compound; symmetry; functional; result
SnP2S6; R3; AMSET (on r²SCAN's bands); "photodiode electron mobility μn 46.5 cm2/V·s; hole mobility in the photodiode 14.8 cm2/V·s"
In4SnS8; R3m; Boltzmann equation in r²SCAN+rVV10; "fractional contribution of intermode tunnelling to κph at T = 300 K from the phonon Boltzmann equation in r2SCAN 5.65 %; κL anisotropy (max/min) at 300 K from the r²SCAN phonon BTE 1.09; r2SCAN BTE phonon thermal conductivity κph in the direction of poorest heat conduction at 300 K 3.32 W/m·K; mean relative phonon linewidth at 300 K (BTE, r2SCAN) 2.54 %; mean κ_lat at T = 300 K obtained by solving the phonon Boltzmann equation with r2SCAN force constants 3.43 W/m·K"